Computed values

| Formula | Space group | Method | Remark | Result |
|---|---|---|---|---|
| orthorhombic tungsten difluoride dioxide | Cmcm | r2SCAN+rVV10 | - | cell volume per atom 12 Å3/atom |
| tetragonal Ag2KPSe4 | I-42m | DFT (r2SCAN) | - | cell volume per atom 26 Å3/atom |
| trigonal Cu2ScBaSi2 | P-3m1 | MACE-MPA-0 (machine-learned potential) | without LO-TO splitting | ω_max(Γ) 260 1/cm |
| orthorhombic Ta2Hf2CN3 | Pmmm | hybrid DFT (HSE06) | doubtful: it includes the strain energy of another functional's geometry | formation enthalpy -1.3 eV atom⁻¹ |